{"compound": "sapphire (Al2O3)", "system": "Ru interstitial (Ru_i), charge +1, spin 1/2, about Ci symmetry, nucleus: Al with 6 O at 1.84 to 2.05 Å, 2.84 Å from the atom with the most spin, mean of 2 alike", "method": "HSE06", "remark": "the isotropic part lacks core polarization", "principal ²⁷Al hyperfine value (smallest in size) [MHz]": -1.77, "principal ²⁷Al hyperfine value (middle in size) [MHz]": -3.78, "principal ²⁷Al hyperfine value (largest in size) [MHz]": -3.94}
{"compound": "wurtzite AlN", "space_group": "P63mc", "system": "Sc on Al's site next to Si on Al's site, charge 0, spin 1/2, about C1 symmetry, nucleus: Al with 4 N at 1.87 to 1.90 Å, 5.32 Å from the atom with the most spin", "method": "HSE06", "remark": "the isotropic part lacks core polarization", "principal ²⁷Al hyperfine value (smallest in size) [MHz]": 32.4, "principal ²⁷Al hyperfine value (middle in size) [MHz]": 32.5, "principal ²⁷Al hyperfine value (largest in size) [MHz]": 36.1}